RbDy2CuSe4 (Cmcm, No. 63) by r2SCAN+rVV10 and r2SCAN => mean longitudinal polar phonon 22 meV
CsAs3O8 (C2/c, No. 15), free holes by HSE06 + spin-orbit coupling => Seebeck coefficient at 900 K (doping 1e+18 per cm³) 741 μV/K, Seebeck coefficient at 900 K (doping 1e+19 per cm³) 542 μV/K, Seebeck coefficient at 900 K (doping 1e+20 per cm³) 344 μV/K, Seebeck coefficient at 900 K (doping 1e+21 per cm³) 147 μV/K